- Si(001)/Si2N2O interface, Si dangling bond (backed by three Si, a centre of the Pb family) near the interface, 0.8 Å into the Si from interface 1, total charge +1, reaction: Si-H → bare Si + H in a nearby bond: r2SCAN (remark: one path at one site in one model; only H's modes are counted; the same calculation in HSE06 missed its lab check) zero-point correction to the forward barrier (with hydrogen) -0.065 eV, zero-point correction to the forward barrier (with deuterium) -0.046 eV, zero-point correction to the reverse barrier (with hydrogen) -0.056 eV, zero-point correction to the reverse barrier (with deuterium) -0.040 eV, zero-point correction to the reaction energy (with hydrogen) -0.009 eV, zero-point correction to the reaction energy (with deuterium) -0.006 eV
- a regular O atom near the interface of amorphous Al2O3 on bixbyite In2O3(001), 1.2 Å into the amorphous Al2O3 from interface 1, total charge +1, reaction: O-H → H on another O, sought towards the channel's middle: r2SCAN (remark: one path at one site in one model; the products have a lower arrangement; only H's modes are counted, with one too many at the saddle; not checked against measurements) zero-point correction to the forward barrier (with hydrogen) -0.017 eV, zero-point correction to the forward barrier (with deuterium) -0.012 eV, zero-point correction to the reverse barrier (with hydrogen) -0.033 eV, zero-point correction to the reverse barrier (with deuterium) -0.023 eV, zero-point correction to the reaction energy (with hydrogen) 0.016 eV, zero-point correction to the reaction energy (with deuterium) 0.011 eV
- SiO2 on fully strained Si0.75Ge0.25(001) (a∥ = a_Si), Si dangling bond (backed by two Si and one Ge, a model of the Pb1 centre) near the interface, 1.0 Å into the Si0.75Ge0.25 from interface 1, total charge 0, reaction: Si-H → bare Si + H in a nearby bond: r2SCAN (remark: one path at one site in one model; only H's modes are counted; the same calculation in HSE06 missed its lab check) zero-point correction to the forward barrier (with hydrogen) -0.063 eV, zero-point correction to the forward barrier (with deuterium) -0.044 eV, zero-point correction to the reverse barrier (with hydrogen) -0.061 eV, zero-point correction to the reverse barrier (with deuterium) -0.043 eV, zero-point correction to the reaction energy (with hydrogen) -0.002 eV, zero-point correction to the reaction energy (with deuterium) -0.001 eV
- silicon dangling bond with two Si neighbors and one O neighbor, near the interface of a HfO2/SiO2 bilayer on Si(001), 0.5 Å into the Si from interface 4, the lower (001) face of Si against SiO2, total charge 0, reaction: Si-H + NH3 → Si-NH2 + H2: r2SCAN (remark: one path at one site in one model; the products have a lower arrangement; only H's modes are counted; not checked against measurements) zero-point correction to the forward barrier (with hydrogen) -0.195 eV, zero-point correction to the forward barrier (with deuterium) -0.138 eV, zero-point correction to the reverse barrier (with hydrogen) -0.024 eV, zero-point correction to the reverse barrier (with deuterium) -0.017 eV, zero-point correction to the reaction energy (with hydrogen) -0.171 eV, zero-point correction to the reaction energy (with deuterium) -0.121 eV
- a regular In-O bond near the interface of amorphous Al2O3 on amorphous InGaZnO4, 2.0 Å into the amorphous InGaZnO4 from interface 1, total charge 0, reaction: among the atoms of In-O + HF, a step that breaks In-O, In-O, In-O, In-O, Zn-O, O-Al and O-H and forms In-O, In-O, In-F, In-O, O-Al, O-Al and O-H: r2SCAN (remark: one path at one site in one model; a more direct path may be much lower; only H's modes are counted; not checked against measurements) zero-point correction to the forward barrier (with hydrogen) -0.065 eV, zero-point correction to the forward barrier (with deuterium) -0.046 eV, zero-point correction to the reverse barrier (with hydrogen) -0.064 eV, zero-point correction to the reverse barrier (with deuterium) -0.045 eV, zero-point correction to the reaction energy (with hydrogen) -0.001 eV, zero-point correction to the reaction energy (with deuterium) 0.000 eV
- regular O atom near the interface of amorphous Al2O3 on ZnO(11-20), 3.5 Å into the amorphous Al2O3 from interface 2, total charge +1, reaction: O-H → H on another O, sought towards the channel's middle: r2SCAN (remark: one path at one site in one model; the bonds that change differ from those named; only H's modes are counted; not checked against measurements) zero-point correction to the forward barrier (with hydrogen) -0.143 eV, zero-point correction to the forward barrier (with deuterium) -0.101 eV, zero-point correction to the reverse barrier (with hydrogen) -0.097 eV, zero-point correction to the reverse barrier (with deuterium) -0.068 eV, zero-point correction to the reaction energy (with hydrogen) -0.046 eV, zero-point correction to the reaction energy (with deuterium) -0.033 eV
- Si(001)/SiO2 interface, model 2, Si dangling bond (backed by three Si, a model of the Pb1 centre) near the interface, 1.1 Å into the Si from interface 2, total charge 0, reaction: Si• + H2 → Si-H + H: r2SCAN (remark: one path at one site in one model; the released atom ends up bonded, not free; only H's modes are counted; the same calculation in HSE06 missed its lab check) zero-point correction to the forward barrier (with hydrogen) -0.100 eV, zero-point correction to the forward barrier (with deuterium) -0.071 eV, zero-point correction to the reverse barrier (with hydrogen) -0.118 eV, zero-point correction to the reverse barrier (with deuterium) -0.083 eV, zero-point correction to the reaction energy (with hydrogen) 0.017 eV, zero-point correction to the reaction energy (with deuterium) 0.012 eV
- normal Zn-O bond near the amorphous SiO2/amorphous InGaZnO4 interface (model 2), 0.1 Å into the amorphous SiO2 from interface 1, total charge 0, reaction: Zn-O + H2 → Zn-H + H-O: r2SCAN (remark: one path at one site in one model; may include a change elsewhere in the stack; only H's modes are counted; not checked against measurements) zero-point correction to the forward barrier (with hydrogen) -0.007 eV, zero-point correction to the forward barrier (with deuterium) -0.005 eV, zero-point correction to the reverse barrier (with hydrogen) -0.138 eV, zero-point correction to the reverse barrier (with deuterium) -0.098 eV, zero-point correction to the reaction energy (with hydrogen) 0.132 eV, zero-point correction to the reaction energy (with deuterium) 0.093 eV